## Cd₄SSe₂Te in Pmm2, no. 25
r2SCAN results
max. Γ phonon freq. (computed cell): 262.3 1/cm
E_mix (ref. Cd₄S₃Te and Cd₄Se₃Te, both Pmm2): -0.025 meV per atom

## SSeZn₂ in P4̄m2, no. 115
PBE results
max. Γ phonon freq. (computed cell): 284.3 1/cm
E_mix (ref. ZnS and ZnSe, both F4̄3m): 10.09 meV per atom

## zinc cadmium telluride (ZnCdTe₂) in P4̄m2, no. 115
bond-order (force field) results
max. Γ phonon freq. (computed cell): 236.5 1/cm
E_mix (ref. ZnTe and CdTe, both F4̄3m): 5.563 meV per atom

## AlB₂BaO₇Sc in R3, no. 146
r2SCAN results
max. Γ phonon freq. (computed cell): 1287 1/cm
E_mix (ref. BaAl₂B₂O₇ and BaSc₂B₂O₇, both R32): 3.917 meV per atom